Relaxed structures from a DFT study of the aqueous cleavage of the Si-O bond of Si(CH3)(OH)2-OSiH3 (a cluster model of a low-k organosilicate) by HF with acetic acid; 3 further explicit waters, its parts already together

They can include metastable forms and fragments. Learned potentials proposed many of the starting structures.

The reactants' complex (3 C, 1 F, 19 H, 8 O and 2 Si atoms, singlet), relaxed in B3LYP-D4 in a continuum of water:
33
pbc="F F F"
C 2.358 -3.397 -0.068
Si 1.272 -1.966 -0.463
O 2.065 -0.949 -1.475
O 0.783 -1.131 0.886
O -0.134 -2.489 -1.117
Si -1.467 -2.196 -2.034
F 2.535 0.468 2.025
C -3.603 0.926 0.759
C -2.128 0.696 0.637
O -1.353 1.522 0.147
O -1.729 -0.476 1.082
O 0.94 1.512 -1.385
O 2.224 2.462 0.799
O -0.066 3.487 1.758
H 1.83 -4.119 0.574
H 2.669 -3.916 -0.99
H 3.265 -3.062 0.46
H 1.693 -0.034 -1.548
H 1.441 -0.556 1.355
H -1.279 -2.795 -3.377
H -2.64 -2.818 -1.378
H -1.691 -0.737 -2.175
H -0.731 -0.624 0.991
H -4.112 0.29 0.016
H -3.847 1.977 0.566
H -3.958 0.619 1.754
H -0.65 2.918 1.217
H 0.08 1.45 -0.906
H 0.771 2.04 -2.18
H 1.882 2.174 -0.088
H 2.405 1.399 1.468
H -0.27 4.394 1.482
H 1.443 2.931 1.207
